[r²SCAN with HSE06 band edges] interface between crystalline Mo3W and a-HfO2, with 7 O/nm² at the interface (remark: a learned potential made the glass; doubtful): EF − Ev at the interface = 3.586 eV
[DFT-r2SCAN] Mo on 4H-SiC(0001): interfacial energy per unit area (γ_int) = 1.85 J/m^2
[a dielectric-dependent hybrid+SOC] β-AlIn0.25Ga0.75O3/β-In0.25Ga1.75O3 heterojunction, coherently strained to (010)-oriented β-In0.25Ga1.75O3: conduction band step from β-AlIn0.25Ga0.75O3 to β-In0.25Ga1.75O3 = -0.814 eV, calculated Eg(β-AlIn0.25Ga0.75O3) = 5.578 eV, calculated Eg(β-In0.25Ga1.75O3) = 4.747 eV
[DFT-r2SCAN] LaPt5 contact to GaAs(100): interfacial energy per unit area (γ_int) = 0.42 J/m^2